crystal	space group	system	lab value	theory	remark	result
U2RhTl8	P4/mmm	-	-	PBEsol	-	mass per unit volume 12.99 g/cm3; average nearest-neighbor distance ⟨dNN⟩ 2.922 angstrom; unit-cell parameter a 5.498 angstrom; c-axis lattice parameter 9.361 angstrom; first-shell ⟨d⟩ at the Tl site 3.183 angstrom
Hf2Fe3Ni4	C2/m	-	-	PET-OMat-S (machine-learned potential)	-	bulk elastic modulus 150 GPa
Zn2SSe	Cm	ordered Cm structure with 61% unlike-atom pairs	-	PET-OMat-S (machine-learned potential)	-	atomic volume 21.9 Å3/atom
Ta11W	Cmmm	-	-	PET-OMAD-S (machine-learned potential)	-	lowest optical-branch frequency at the BZ center (negative for an imaginary mode) 66.26 1/cm
MgZn3SeTe3	P3m1	fixed MgCd3SeTe3 cell	-	PBEsol	-	average nearest-neighbor distance ⟨dNN⟩ 2.706 angstrom; mean bond length between the Zn site and its 4 nearest neighbours 2.730 angstrom
NiTe2	Cmcm	-	NiTe2 (P-3m1): formation enthalpy -21 kcal/mol (298 K)	r²SCAN	doubtful: it includes the strain energy of another functional's geometry	enthalpy of formation -0.16 eV per atom
MoReS2Te2	Imm2	-	-	r²SCAN	-	atomic volume 22.2 Å3/atom
SnGeSb4Se8	-	sheet	-	vdW-DF3-opt2	doubtful: it includes the strain energy of another functional's geometry	enthalpy of formation -0.23 eV per atom
Ba2In7Sn	P-4m2	-1.5% [110] uniaxial strain	-	PBEsol	-	strain energy Es 1.079 meV/atom; σ (uniaxial, tension positive) -0.765 GPa
YPd2Mg3	P6/mmm	-	-	r²SCAN	-	enthalpy of formation -0.55 eV per atom
MgAlInS2Te2	C2	on the lattice of CdAlInS2Te2	-	PBEsol	-	conduction-band effective mass 0.23 mₑ
cubic Ag3PO4	-	-0.8% [001] uniaxial strain	-	MACE-MPA-0 (machine-learned potential)	-	strain energy Es 0.130 meV/atom; σ (uniaxial, tension positive) -0.366 GPa